r²SCAN+rVV10 gives Gd2H2I3Br in P3m1, #156 an in-plane (ab) hole effective mass of 1.3 m₀ and a c-axis hole effective mass of 2.1 m₀.
DFT-r2SCAN gives La7Y5Nb4O28 in Pm a hole eff. mass (3° from [10−1]) of 1.1 m₀, a hole effective mass along the b axis of 4.4 m₀ and a valence-band hole effective mass at an angle of 23° to the reciprocal axis a* of 4.7 m₀.
DFT-r2SCAN predicts that CsCdHfF7 in Cmcm, #63 has an effective hole mass parallel to a of 4.4 m₀ and a hole effective mass along the b axis of 21 m₀.
DFT-r2SCAN gives NaBaGaS3 in Pnma, #62 a c-axis hole effective mass of 0.30 m₀ and a hole effective mass along the b axis of 3.4 m₀.
r²SCAN+U+rVV10 predicts that CsTlMoCl6 in P312, #149 has an in-plane (ab) hole effective mass of 1.5 m₀.
r²SCAN+rVV10 gives C3H6ClNO in P2_1/c, #14 a hole eff. mass (2° from [101]) of 5.7 m₀, a hole effective mass along the b axis of 7.6 m₀ and a hole eff. mass (21° from [10−1]) of 22 m₀.
DFT-r2SCAN gives Rb4PtO4 in C2/m an effective hole mass parallel to a of 10 m₀ and a hole effective mass along the b axis of 18 m₀.
r²SCAN+U predicts that CsMo4O4(P3O10)(P2O7)2 in P-1, #2 has a hole effective mass at 10 degrees from the crystallographic c direction of 13 m₀ and an effective hole mass along a direction 14 degrees from the crystallographic b axis of 28 m₀.
r²SCAN+rVV10 gives Fr2NiVS4 in Fddd, #70 an effective hole mass parallel to a of 1.8 m₀, a hole effective mass along the b axis of 7.5 m₀ and a c-axis hole effective mass of 21 m₀.
r²SCAN+U gives AgNiAlF6 in P-31c, #163 an in-plane (ab) hole effective mass of 9.6 m₀ and a c-axis hole effective mass of 4.9 m₀.
r²SCAN+U gives CuMg14CoO16 in Pmmm, #47 an effective hole mass parallel to a of 2.0 m₀, a hole effective mass along the b axis of 19 m₀ and a c-axis hole effective mass of 34 m₀.
r²SCAN+rVV10 gives Ra2Cu2PuS5 in C2/m, #12 a hole effective mass along the b axis of 0.83 m₀, an effective hole mass parallel to a of 1.8 m₀ and a mh* (⊥ ab plane) of 3.1 m₀.
r²SCAN+rVV10 predicts that Rb2CoTe2 in Ibam has a c-axis hole effective mass of 1.2 m₀ and an effective hole mass parallel to a of 25 m₀.
r²SCAN+rVV10 predicts that C2H4O in P2_1/c, #14 has a hole effective mass along the b axis of 2.7 m₀, a hole effective mass at 2° from the normal to the ab plane of 6.7 m₀ and a m* of holes at 2° from the a-axis of 10 m₀.
DFT-r2SCAN gives Sr3MgNb2O9 in P-3m1, #164 an in-plane (ab) hole effective mass of 1.9 m₀ and a c-axis hole effective mass of 1.9 m₀.
r²SCAN+rVV10 gives SrYScTe4 in P2/m, #10 an effective hole mass parallel to a of 0.21 m₀, a hole effective mass along the b axis of 0.40 m₀ and a mh* (⊥ ab plane) of 1.2 m₀.